First-principles data

[r2SCAN] amorphous InGaZnO4 of low density (5.53 g/cm³), Zn atom (bonded to 4 O; 3.76 Å from the defect) at interstitial H (charge +1; as a hydroxyl; nearest metals Ga at 2.4 Å, In at 2.7 Å, Ga at 2.8 Å, Zn at 2.9 Å and In at 3.5 Å) (remark: not checked against measurements; a learned potential made the glass; without the cell's charged background, about 0.2 eV higher per unit of positive charge; with the core hole its sign may differ): initial-state Zn 1s binding-energy shift (relative to its element's mean in the defect-free film) = 0.06 eV, initial-state Zn 1s binding-energy shift (relative to the same atom without the defect) = -0.01 eV